{"compound": "Pb4SnSe2Te3", "space_group": "Imm2", "method": "r2SCAN meta-GGA", "calculated band gap [eV]": 0.60}
{"compound": "ZrTaIr2", "space_group": "P4/mmm", "system": "(110) facet, t_film = 10.5 Å", "method": "r2SCAN meta-GGA", "surface energy [J/m2]": 2.45}
{"compound": "Sc2NiIn", "space_group": "P4/mmm", "system": "point defect Va_In (q = 0), 32-atom supercell, elemental reference states", "method": "r2SCAN meta-GGA", "formation energy [eV]": 2.03}
{"compound": "CsCuCdSe2", "space_group": "C2/m", "system": "point defect Va_Cs (q = 0), 30-atom supercell, elemental reference states", "method": "DFT-LDA", "remark": "doubtful: it includes the strain energy of another functional's geometry", "formation energy [eV]": 3.10}
{"compound": "Cs2PdBi2", "space_group": "Cmcm", "system": "(010) facet, t_film = 7.6 Å", "method": "HSE06 hybrid DFT", "mean distance to the nearest neighbour [Å]": 3.119, "distance between the film's outermost nuclei [Å]": 5.864, "shortest distance between two atoms [Å]": 2.772}
{"compound": "In4GaAsSb4", "space_group": "Imm2", "system": "(100) surface, 9.0 Å film", "method": "r2SCAN meta-GGA", "electron affinity [eV]": 3.98}
{"compound": "HfPtNiIn", "space_group": "F-43m", "method": "HSE06 hybrid DFT", "calculated band gap [eV]": 0.00}
{"compound": "Y8SbTe4Se3", "space_group": "R-3m", "system": "point defect C_i (q = 0), 32-atom supercell, elemental reference states", "method": "rev-vdW-DF2", "remark": "doubtful: it includes the strain energy of another functional's geometry", "formation energy [eV]": 1.79}
{"compound": "VNiGa2", "space_group": "P4/mmm", "system": "(110) surface, 7.7 Å film", "method": "DFT-LDA", "remark": "doubtful: it includes the strain energy of another functional's geometry", "surface energy [J/m2]": 1.82}
{"compound": "KPrTe4", "space_group": "P4/nbm", "method": "r2SCAN meta-GGA", "density of states within about 0.4 eV of the Fermi level [states/eV per atom]": 0.795, "spin polarisation near the Fermi level [%]": 88.30, "largest spin moment on one atom [μB]": 1.946}
{"compound": "half-Heusler LiZnAs", "system": "(110) facet, t_film = 4.2 Å", "method": "HSE06 hybrid DFT", "surface energy [J/m2]": 0.48}
{"compound": "VCr8", "space_group": "I4/mmm", "method": "DFT-LDA", "remark": "doubtful: it includes the strain energy of another functional's geometry", "formation energy [eV/atom]": -0.02}
{"compound": "Ta2Nb10Sn3As", "space_group": "Pmmm", "system": "point defect Mg_Sn (next to 10 Nb and 2 Ta), 1/6 substitution", "method": "PET-MAD-S 1.6 (machine-learned potential)", "substitution energy [eV]": 1.81}
{"compound": "Sr4NiS6", "space_group": "R-3c", "method": "GGA-PBEsol", "volume [Å³/atom]": 22.8}
{"compound": "LaIr2GeSi", "space_group": "I4mm", "system": "point defect Va_Ge (q = 0), periodic cell with 25 atoms", "method": "r2SCAN meta-GGA", "mean outward shift of the defect site's first shell of neighbours [Å]": 0.030, "largest shift of a host atom [Å]": 0.098}
{"compound": "Ag6BiSbS4Se4", "space_group": "P1", "method": "PET-MAD-S 1.6 (machine-learned potential)", "volume [Å³/atom]": 25.6}
{"compound": "SrMg9Pd3", "space_group": "P-1", "system": "point defect Va_Mg (q = 0) (next to 7 Mg and 3 Pd), periodic cell with 26 atoms", "method": "GGA-PBEsol", "mean outward shift of the defect site's first shell of neighbours [Å]": -0.081, "largest shift of a host atom [Å]": 0.461}
{"compound": "Ta3TiMo2Pt2", "space_group": "I4mm", "method": "r2SCAN meta-GGA", "density [g/cm³]": 14.83, "mean distance to the nearest neighbour [Å]": 2.758, "lattice constant a [Å]": 4.602, "lattice constant c [Å]": 12.40, "mean distance from Ti to its 14 nearest neighbours [Å]": 2.954, "mean distance from Ta to its 14 nearest neighbours [Å]": 2.959}
{"compound": "CsLiHgTe2", "space_group": "I-4m2", "system": "point defect Na_Li, 1/5 substitution", "method": "r²SCAN+rVV10", "calculated widest gap near the Fermi level [eV]": 1.057, "calculated gap between filled and empty levels [eV]": 1.057}
{"compound": "CdO", "space_group": "P63/mmc", "system": "(0001) facet, t_film = 9.5 Å", "method": "r²SCAN+rVV10", "ionization energy [eV]": 5.48}
{"compound": "YAlCO", "space_group": "R-3m", "system": "(11-20) facet, t_film = 5.2 Å", "method": "HSEsol", "ionization energy [eV]": 3.60}
{"compound": "NbNi2", "space_group": "Cmcm", "system": "(110) facet, t_film = 7.7 Å", "method": "HSEsol", "work function [eV]": 3.61}
{"compound": "FeCr2Se4", "space_group": "C2/m", "system": "(110) facet, t_film = 10.2 Å", "method": "DFT-LDA", "density of states within about 0.2 eV of the Fermi level [states/eV per atom]": 0.906, "spin polarisation near the Fermi level [%]": -15.92, "largest spin moment on one atom [μB]": 3.078}
{"compound": "ScPtGaAl", "space_group": "Cmc21", "system": "point defect Cd_Al, 1/8 substitution", "method": "TM", "density of states within about 0.4 eV of the Fermi level [states/eV per atom]": 0.427}